DFT results

* monoclinic Ni<sub>2</sub>V<sub>3</sub>SbO<sub>8</sub> in C2, no. 5: PBE+U formation energy -1.89 eV atom⁻¹
* RhCu in P63/mmc: PET-OMat-S (machine-learned potential) formation energy 0.08 eV atom⁻¹
* rhombohedral ScYO<sub>3</sub> in R32, no. 155: LDA (remark: doubtful: it includes the strain energy of another functional's geometry) formation energy -4.00 eV atom⁻¹
* hexagonal WMo<sub>3</sub>N<sub>4</sub> in P-6m2, no. 187: MACE-MPA-0 (machine-learned potential) formation energy -0.37 eV atom⁻¹
* rhombohedral SrAl<sub>2</sub>ZrO<sub>6</sub> in R32, no. 155: LDA (remark: doubtful: it includes the strain energy of another functional's geometry) formation energy -3.38 eV atom⁻¹
* tetragonal Sn2Ru2Ho in I4/mmm, no. 139: PET-OMat-S (machine-learned potential) formation energy -0.19 eV atom⁻¹
* Mo4S3Se3Te2 in P3m1: rev-vdW-DF2 formation energy -0.66 eV atom⁻¹
* vacancy-ordered double perovskite Rb<sub>2</sub>SeBr<sub>6</sub> in Fm-3m, no. 225: PBEsol formation energy -1.10 eV atom⁻¹
* GePb2O6 in C2: MACE-MPA-0 (machine-learned potential) formation energy -1.18 eV atom⁻¹
* rhombohedral bromide of Millon's base (Hg<sub>2</sub>NBr) in R3m, no. 160: r2SCAN+D3(BJ) (remark: doubtful: it includes the strain energy of another functional's geometry) formation energy 0.39 eV atom⁻¹ [lab value: Hg2NBr (phase not stated): formation enthalpy = 15 kcal/mol, or 0.163 eV/atom]
* cubic tin selenide (SnSe) in F-43m, no. 216: SevenNet-0 (machine-learned potential) (remark: doubtful: it includes the strain energy of another functional's geometry) formation energy -0.26 eV atom⁻¹ [lab value: SnSe (Pnma): formation enthalpy = -21.7 kcal/mol (298 K, hot-zone calorimetry)]
* tetragonal MgScLuO<sub>4</sub> in I4mm, no. 107: MS2 (remark: doubtful: it includes the strain energy of another functional's geometry) formation energy -2.97 eV atom⁻¹
* cubic KVH<sub>3</sub> in Pm-3m, no. 221: RPBE (remark: doubtful: it includes the strain energy of another functional's geometry) formation energy -0.02 eV atom⁻¹
* rhombohedral sodium metathioborate (NaBS<sub>2</sub>) in R3m, no. 160: PBE formation energy -0.31 eV atom⁻¹
* Sn2Ge2S7Se in P3m1: PET-OMat-S+D3(BJ) (machine-learned potential) formation energy -0.39 eV atom⁻¹
* orthorhombic Zr<sub>3</sub>TaSi<sub>8</sub> in C222, no. 21: PBE formation energy -0.54 eV atom⁻¹